First-principles data

isolated neutral La–Re diatomic system, lowest unrestricted SCF solution located
functional: scalar-relativistic r2SCAN
remark: spin-contaminated, so the true ground state's may differ
net number of unpaired spins (0.6 Å apart): 0.00
net number of unpaired spins (0.7 Å apart): 0.00
net number of unpaired spins (0.8 Å apart): 0.00

isolated neutral Re–Tl diatomic system, lowest unrestricted SCF solution located
functional: scalar-relativistic Hartree-Fock
remark: unlike r2SCAN's
net number of unpaired spins (0.6 Å apart): 2
net number of unpaired spins (0.8 Å apart): 2
net number of unpaired spins (0.9 Å apart): 2
net number of unpaired spins (1.6 Å apart): 4
net number of unpaired spins (1.8 Å apart): 4